Relaxed structures from a DFT study of MoO2Cl2 adsorbed on Mo(111)

They can include metastable forms and reference structures, such as a clean host or a free molecule. Learned potentials proposed many of the starting structures, and made any amorphous part.

A slab (Cl2Mo85O2), relaxed in rev-vdW-DF2 with the first 42 atoms held:
89
Lattice="11.7814 0 0 -5.8907 10.203 0 0 0 25" pbc="T T F"
Mo 9.257 0.486 6
Mo 1.683 1.943 6
Mo 5.891 3.401 6
Mo -1.683 4.859 6
Mo 2.525 6.316 6
Mo 6.732 7.774 6
Mo -0.841 9.231 6
Mo 6.732 0.972 6.909
Mo -0.841 2.429 6.909
Mo 3.366 3.887 6.909
Mo 7.574 5.344 6.909
Mo 0 6.802 6.909
Mo 4.208 8.26 6.909
Mo -3.366 9.717 6.909
Mo 0 0 7.818
Mo 4.208 1.458 7.818
Mo 8.415 2.915 7.818
Mo 0.842 4.373 7.818
Mo 5.049 5.83 7.818
Mo -2.525 7.288 7.818
Mo 1.683 8.745 7.818
Mo 9.257 0.486 8.727
Mo 1.683 1.943 8.727
Mo 5.891 3.401 8.727
Mo -1.683 4.859 8.727
Mo 2.525 6.316 8.727
Mo 6.732 7.774 8.727
Mo -0.841 9.231 8.727
Mo 6.732 0.972 9.636
Mo -0.841 2.429 9.636
Mo 3.366 3.887 9.636
Mo 7.574 5.344 9.636
Mo 0 6.802 9.636
Mo 4.208 8.26 9.636
Mo -3.366 9.717 9.636
Mo 0 0 10.545
Mo 4.208 1.458 10.545
Mo 8.415 2.915 10.545
Mo 0.842 4.373 10.545
Mo 5.049 5.83 10.545
Mo -2.525 7.288 10.545
Mo 1.683 8.745 10.545
Mo 5.886 3.399 11.445
Mo 9.257 0.484 11.467
Mo 1.692 1.946 11.465
Mo -1.683 4.859 11.461
Mo 2.531 6.317 11.467
Mo 6.732 7.765 11.474
Mo -0.841 9.239 11.477
Mo 6.745 0.972 12.399
Mo -0.833 2.429 12.374
Mo 3.38 3.881 12.372
Mo 7.58 5.332 12.393
Mo -0.011 6.793 12.38
Mo 4.202 8.258 12.39
Mo -3.374 9.716 12.389
Mo 11.771 -0.001 13.292
Mo 4.218 1.467 13.31
Mo 8.413 2.911 13.267
Mo 0.86 4.378 13.289
Mo 5.055 5.812 13.311
Mo -2.543 7.271 13.303
Mo 1.66 8.752 13.304
Mo 1.66 1.956 14.225
Mo 5.916 3.389 14.219
Mo 2.504 6.319 14.214
Mo 6.715 7.751 14.243
Mo -0.865 9.25 14.245
Mo 9.23 0.52 14.269
Mo -1.723 4.822 14.252
Mo -0.788 2.433 15.009
Mo -0.026 6.785 15
Mo 4.177 8.265 15.001
Mo -3.405 9.711 15.004
Mo 3.341 3.893 15.126
Mo 6.744 0.908 15.16
Mo 7.601 5.379 15.157
Mo 5.888 10.189 15.739
Mo 4.172 1.425 15.814
Mo 0.787 4.411 15.807
Mo 5.02 5.858 15.819
Mo -2.487 7.309 15.77
Mo 1.687 8.675 15.771
Mo 8.595 2.878 15.874
Mo 6.096 3.347 16.703
O 5.795 1.39 17.013
O 6.544 5.277 17.011
Cl 2.563 4.139 17.518
Cl 8.15 2.949 18.222
